Computed values

Calculations on rhombohedral CoCu (space group R3̄m) with MEAM (force field) yield a ΘD (elastic) of 408.9 K. With r2SCAN, we obtain for ZnO (space group P63mc) a ΘD (elastic) of 397.0 K. Experimentally, ZnO (wurtzite, P63mc) has a Debye temperature of 416 K (extrapolated to 0 K). With PBE, we obtain for tetragonal Ga₃PAs₂ (space group I4̄m2) a ΘD (elastic) of 354.0 K. Calculations on monoclinic ordered InP₀.₅As₀.₅ (space group Pm) with GFN1-xTB (tight binding) yield a ΘD (elastic) of 213.4 K. With SevenNet-l3i5 (machine-learned potential), we obtain for monoclinic ordered In₀.₅Ga₀.₅P₀.₆₂₅As₀.₃₇₅ (space group Cm) a ΘD (elastic) of 309.3 K. With r2SCAN, we obtain for delta-tungsten mononitride a ΘD (elastic) of 516.0 K. Calculations on tetragonal InAl₂Sb₃ (space group I4̄m2) with LDA yield a ΘD (elastic) of 254.7 K. Calculations on tetragonal HfTaC₂ (space group P4/mmm) with optB88-vdW yield a ΘD (elastic) of 568.9 K. With PBEsol, we obtain for ThVB4 (space group Cmmm) a ΘD (elastic) of 711.5 K. Calculations on orthorhombic NaAgH₂O₂ (space group Pma2) with PBEsol yield a ΘD (elastic) of 271.3 K. Calculations on Hf2N2S (space group P-3m1) with r2SCAN yield a ΘD (elastic) of 416.3 K. Calculations on monoclinic In₄Al₂P₅Sb (space group Cm) with PET-MAD-S 1.6 (machine-learned potential) yield a ΘD (elastic) of 304.6 K. With PBEsol, we obtain for CaZn5O6 (space group R3) a ΘD (elastic) of 372.8 K. Calculations on ZrCrMnOs (space group I-4m2) with PET-OMat-S (machine-learned potential) yield a ΘD (elastic) of 302.7 K. Calculations on SrSeO3 (space group P21/m) with r²SCAN+rVV10 yield a ΘD (elastic) of 355.9 K. Calculations on LiAgCl2 (space group R3m) with PBEsol yield a ΘD (elastic) of 137.4 K. With PET-MAD-S 1.6 (machine-learned potential), we obtain for orthorhombic B₄Al₂P₅As (space group Pmm2) a ΘD (elastic) of 723.5 K. Calculations on ω-titanium with PW91 yield a ΘD (elastic) of 473.2 K. Experimentally, Ti (hcp, P63/mmc) has a Debye temperature of 420 K (determined near 4 K). Calculations on RuMoN2 (space group P-3m1) with revPBE yield a ΘD (elastic) of 521.4 K. Calculations on hexagonal close-packed nickel with EAM (force field) yield a ΘD (elastic) of 428.5 K. In the lab, Ni (Fm-3m) shows a Debye temperature of 456 K (bulk). With MACE-MPA-0 (machine-learned potential), we obtain for hexagonal Cu₃Sn (space group P6₃/mmc) a ΘD (elastic) of 268.5 K. Calculations on trigonal ordered GaP₀.₅As₀.₅ (space group P3m1) with r2SCAN yield a ΘD (elastic) of 394.6 K. With PBE, we obtain for rhombohedral RbNbN₂ (space group R3̄m) a ΘD (elastic) of 504.6 K. With GFN1-xTB (tight binding), we obtain for hexagonal ordered Sn₀.₅Ge₀.₅ (space group P6₃/mmc) (remark: doubtful: it relaxed to a cell whose proportions differ from the given one's by over 8%) a ΘD (elastic) of 257.9 K.